DFT results

At the DFT (r2SCAN) level, SrPd2In (P63/mmc) (+0.5% uniaxial strain along [11-20]) (remark: without LO-TO splitting) shows a highest-frequency Γ mode without LO–TO splitting of 184 cm⁻¹. According to r2SCAN+D3(BJ), 1T-HfSe2 (P-3m1) (+1% uniaxial strain along [0001]) (remark: without LO-TO splitting) has a highest-frequency Γ mode without LO–TO splitting of 223 cm⁻¹. At the SevenNet-0 (machine-learned potential) level, the potassium aluminum hydride K2AlH5 (P4/mmm) (remark: without LO-TO splitting) shows a highest-frequency Γ mode without LO–TO splitting of 1490 cm⁻¹. According to PET-OMAD-S (machine-learned potential), Au2Al3 (P-3m1) (remark: without LO-TO splitting) has a highest-frequency Γ mode without LO–TO splitting of 270 cm⁻¹. According to DFT (r2SCAN), ordered Hg0.4Cd0.6S0.4Te0.6 (Imm2) (fixed Hg2Zn3S2Te3 cell) (remark: without LO-TO splitting) has a highest-frequency Γ mode without LO–TO splitting of 304 cm⁻¹. At the DFT (PBEsol) level, the Sc-Zr-Ru-Co compound ScZrRuCo (F-43m) (remark: without LO-TO splitting) shows a highest-frequency Γ mode without LO–TO splitting of 259 cm⁻¹. At the DFT (r2SCAN) level, Cd2Sn2AsSb3 (C2) (+1.5% uniaxial strain along [100]) (remark: without LO-TO splitting) shows a highest-frequency Γ mode without LO–TO splitting of 203 cm⁻¹. At the DFT (PBEsol) level, the La-Ru-Zn compound La3RuZn2 (P4/mmm) (under biaxial strain of -1.6% in the (001) plane) (remark: without LO-TO splitting) shows a highest-frequency Γ mode without LO–TO splitting of 135 cm⁻¹.